First-principles data

Compound, Symmetry, System, Method, Remark, Result
monoclinic Ga2O3, -, "Mg–S defect pair (Mg_Ga–S_O), charge 0, spin 1/2, on the O site with 3 Ga at a mean 1.91 Å and the Ga site with 6 O at a mean 2.00 Å, about C1 symmetry, nucleus: Ga with 3 O at 1.81 to 1.83 Å and 1 S at 2.21 Å, 2.21 Å from the atom with the most spin", DD-PBE0 on HSE06 geometries, this charge is never the stable one, e²qQ/h for ⁶⁹Ga 24.4 MHz; Voronoi spin population of the atom 0.002 electrons
wurtzite GaN, "P63mc, no. 186", "B–Fe defect pair (B_Ga–Fe_Ga), charge +1, spin 3, about C1 symmetry, nucleus: Ga with 4 N at 1.94 to 1.96 Å, 3.18 Å from the atom with the most spin", HSE, a state with opposed spins is lower; not HSE06's ground state, e²qQ/h for ⁶⁹Ga 5.65 MHz; η 0.70; Voronoi spin population of the atom 0.009 electrons; s-projected spin magnetization within the atom's PAW sphere 0.002 electrons; Np↑ − Np↓ in the atom's PAW sphere 0.005 electrons; d-projected spin magnetization within the atom's PAW sphere 0.004 electrons